| compound | space group | case | method | remark | result |
|---|---|---|---|---|---|
| Pd₂PtCd₂O₈ | C2/m, No. 12 | - | DFT-PBEsol | - | E_form -0.71 eV/atom |
| Pt₇Ni₅ | Pmm2, No. 25 | - | PET-OMat-S (machine-learned potential) | - | mean atomic volume 13.8 Å³ per atom |
| Ag2CdZrSSe3 | Amm2 | - | DFT-PBEsol | - | hole eff. mass (directional harmonic avg.) 0.385 m_e |
| Ni₃AlSn₂ | P4/mmm, No. 123 | at 2.5 GPa | rSCAN | - | N(E) within ~0.2 eV of EF 0.306 states/eV per atom |
| Ru₅RhPt₂ | P3m1, No. 156 | under uniaxial strain of +2.25% in the [11-20] direction | DFT-r2SCAN | - | strain averaged over the two transverse directions -0.637 % |
| CaV2O6 | C2/m | -0.5% uniaxial strain along [010] | DFT-PBEsol | doubtful | electron effective mass m* 4.62 m_e |
| Ga₃BP₄ | I-42m, No. 121 | - | DFT-HSE06 | - | calculated direct gap Eg,dir 1.958 eV |
| AgHF₂ (silver bifluoride) | P6₃/mmc, No. 194 | +1.6% equibiaxial strain in (0001) | MACE-MPA-0 (machine-learned potential) | - | strain energy Es 0.581 meV/atom; mean in-plane stress (negative in compression) 0.390 GPa |